Simulation summary

PET-OMAD-S (machine-learned potential) run on Ca2AgAu3Si2S8 (P2) finished: atomic volume = 21.7 A^3/atom
r2SCAN+rVV10 run on ScHfNi (Pnma) finished: formation energy from the elements = -0.38 eV per atom
LDA run on Al2C4TaTi5 (P-3m1), neutral Ta vacancy defect (v_{Ta}), 48-atom simulation cell finished: density of states N(E) averaged over approximately EF ± 0.4 eV = 0.306 states/eV per atom
GGA-PBEsol run on (101) Au3V surface (P4/nmm), film 9.1 angstroms in thickness finished: density of states N(E) averaged over approximately EF ± 0.2 eV = 0.660 states/eV per atom